According to r²SCAN+rVV10, O3 Pd1 Te1 (C2/m) (remark: without LO-TO splitting) has a highest optical phonon frequency at Γ of 741 cm^-1.